Simulation summary

Cs2SrPb2Se4 (space group C2/m), neutral Se-on-Pb antisite, 27-atom cell by DFT-r2SCAN => mean outward shift of the defect site's first shell of neighbours 0.023 Å, largest shift of a host atom 0.348 Å
PbN2S2 (space group P212121), neutral S-on-Pb antisite, 40-atom cell by r2SCAN+rVV10 => mean outward shift of the defect site's first shell of neighbours -0.046 Å, largest shift of a host atom 0.583 Å
Ca2Pt7GaSi3 (space group I-4m2), neutral Si vacancy (5-fold site), 26-atom cell by DFT-r2SCAN => mean outward shift of the defect site's first shell of neighbours -0.018 Å, largest shift of a host atom 0.137 Å
N6 Nb4 Ta1 Zr1 (space group P3m1), neutral Nb vacancy (site 2 of 4), periodic cell with 48 atoms by DFT-r2SCAN => mean outward shift of the defect site's first shell of neighbours 0.045 Å, largest shift of a host atom 0.089 Å
Co3 Ge4 Y2 Zn1 (space group P-4m2), neutral Co vacancy (5-fold site), periodic cell with 30 atoms by DFT-r2SCAN => mean outward shift of the defect site's first shell of neighbours -0.037 Å, largest shift of a host atom 0.092 Å
Al1 Ga3 La3 (space group P-1), neutral Al vacancy, periodic cell with 28 atoms by DFT-r2SCAN => mean outward shift of the defect site's first shell of neighbours 0.063 Å, largest shift of a host atom 0.400 Å
Ca1 Cu4 In1 (space group F-43m), neutral Ca-on-In antisite, periodic cell with 24 atoms by DFT-r2SCAN => mean outward shift of the defect site's first shell of neighbours 0.035 Å, largest shift of a host atom 0.066 Å
ordered Zr3In0.75Ga0.25 (space group P4/mmm), neutral Zr-on-In antisite (site 1 of 2), periodic cell with 32 atoms by DFT-r2SCAN => mean outward shift of the defect site's first shell of neighbours 0.000 Å, largest shift of a host atom 0.044 Å
ZrInSb2 (space group Amm2), neutral Zr-on-Sb antisite (5-fold site), 24-atom cell by DFT-r2SCAN => mean outward shift of the defect site's first shell of neighbours 0.119 Å, largest shift of a host atom 0.285 Å
CdZn7Se2Te6 (space group Pmm2), neutral Se vacancy (site 2 of 2), 32-atom cell by DFT-r2SCAN => mean outward shift of the defect site's first shell of neighbours 0.068 Å, largest shift of a host atom 0.788 Å
Sr2Pd4CuGe3 (space group P-4m2), neutral Ge-on-Pd antisite (site 3 of 3), 30-atom cell by DFT-r2SCAN => mean outward shift of the defect site's first shell of neighbours -0.016 Å, largest shift of a host atom 0.169 Å
ordered Ga0.25Al0.75P0.5As0.5 (space group Amm2), neutral Al vacancy (site 2 of 2), periodic cell with 32 atoms by DFT-r2SCAN => mean outward shift of the defect site's first shell of neighbours -0.086 Å, largest shift of a host atom 0.214 Å
Mg1 O6 Si2 Sn1 (space group C2/c), neutral Mg-on-Sn antisite, periodic cell with 60 atoms by DFT-HSE06 => mean outward shift of the defect site's first shell of neighbours -0.115 Å, largest shift of a host atom 0.367 Å
Bi1 Ca2 O6 Sn1 (space group R3), neutral Ca vacancy (site 1 of 2), periodic cell with 30 atoms by DFT-r2SCAN => mean outward shift of the defect site's first shell of neighbours 0.242 Å, largest shift of a host atom 0.488 Å
Hf3 S4 Se4 Ta1 (space group Cm), neutral Se vacancy (site 4 of 4), periodic cell with 24 atoms by r2SCAN+D3(BJ) => mean outward shift of the defect site's first shell of neighbours -0.011 Å, largest shift of a host atom 0.045 Å
Al5 Cu7 Zr1 (space group C2), neutral Al vacancy (next to 6 Al, 7 Cu and 1 Zr), periodic cell with 26 atoms by DFT-r2SCAN => mean outward shift of the defect site's first shell of neighbours -0.006 Å, largest shift of a host atom 0.116 Å
Ge8 Nb1 Ti3 (space group C222), neutral Ge vacancy (next to 5 Ge, 1 Nb and 4 Ti), periodic cell with 24 atoms by DFT-r2SCAN => mean outward shift of the defect site's first shell of neighbours -0.047 Å, largest shift of a host atom 0.222 Å
Al2 Au1 Ba1 Ge1 (space group I4mm), neutral Al-on-Au antisite, periodic cell with 25 atoms by DFT-r2SCAN => mean outward shift of the defect site's first shell of neighbours 0.023 Å, largest shift of a host atom 0.062 Å
Al1 In1 Mg1 (space group I4mm), neutral Al-on-Mg antisite, periodic cell with 27 atoms by DFT-r2SCAN => mean outward shift of the defect site's first shell of neighbours -0.027 Å, largest shift of a host atom 0.046 Å
ordered Mg0.5Hg0.5Se0.5Te0.5 (space group Pmm2), neutral Te-on-Se antisite, periodic cell with 32 atoms by DFT-r2SCAN => mean outward shift of the defect site's first shell of neighbours 0.141 Å, largest shift of a host atom 0.229 Å
potassium neodymium tungstate (KNdW2O8) (space group C2/m), neutral O vacancy (site 4 of 5), periodic cell with 24 atoms by DFT-PBEsol => mean outward shift of the defect site's first shell of neighbours 0.306 Å, largest shift of a host atom 0.381 Å
Fe8 Mn3 Si5 (space group Pm-3m), neutral Si vacancy (site 3 of 3), periodic cell with 32 atoms by DFT-r2SCAN (remark: doubtful) => mean outward shift of the defect site's first shell of neighbours -0.019 Å, largest shift of a host atom 0.022 Å
As1 Li1 Mn1 (space group P4/nmm), neutral Mn-on-Li antisite, periodic cell with 24 atoms by DFT-PBEsol => mean outward shift of the defect site's first shell of neighbours -0.037 Å, largest shift of a host atom 0.074 Å
Al6 Cu1 Ni4 Rh1 (space group Amm2), neutral Cu-on-Ni antisite (site 2 of 4), periodic cell with 24 atoms by DFT-r2SCAN => mean outward shift of the defect site's first shell of neighbours 0.029 Å, largest shift of a host atom 0.032 Å